DFT results

Crystal  Symmetry  Case  Functional  Remark  ¹⁷⁷Hf Fermi contact hyperfine interaction [MHz]  ¹⁷⁷Hf dipolar HFC A_dip (A∥ = A_iso + 2A_dip) [MHz]
monoclinic HfO2  P2_1/c  complex formed by Hf-site Y and Hf-site Lu, charge -1, spin 1/2, about C1 symmetry, nucleus: Hf with 7 O at 2.05 to 2.21 Å, 2.1 Å from the atom with the most spin  PBEsol on HSE06 geometries  this charge is never the stable one; the isotropic part lacks core polarization  -15.3  -0.42